- V2Mo2O11 [Imm2]: r2SCAN+rVV10 magnetic moment 0.0 μB/atom
- LiBaSb [No. 194]: r2SCAN+rVV10 magnetic moment 0.0 μB/atom
- TaTeSe4 [Cmc21]: optB86b-vdW magnetic moment 0.0 μB/atom
- Au6In3Pb [No. 164]: r2SCAN magnetic moment 0.0 μB/atom
- Rb4PtBi2 [No. 12]: r2SCAN+rVV10 magnetic moment 0.0 μB/atom
- Na3BaLaO4 [No. 11]: r2SCAN magnetic moment 0.0 μB/atom
- CsIn3Br4 [Pmmn]: r2SCAN+rVV10 magnetic moment 0.0 μB/atom
- K2TaAsO6 [No. 225]: r2SCAN magnetic moment 0.0 μB/atom
- CaInN [P4/nmm]: r2SCAN+rVV10 magnetic moment 0.0 μB/atom
- pyrite-type cobalt phosphosulfide: r2SCAN magnetic moment 0.0 μB/atom
- NaLi2Au2 [No. 127]: LDA magnetic moment 0.0 μB/atom
- Sr3SnSe4 [No. 25]: r2SCAN magnetic moment 0.0 μB/atom
- Ba2Mg(O2)3 [No. 15]: r2SCAN+rVV10 magnetic moment 0.0 μB/atom
- half-Heusler LaAuPb: r2SCAN magnetic moment 0.0 μB/atom
- KAlPH [No. 156]: r2SCAN magnetic moment 0.0 μB/atom
- Th2CTeSe [No. 156]: r2SCAN+D4 magnetic moment 0.0 μB/atom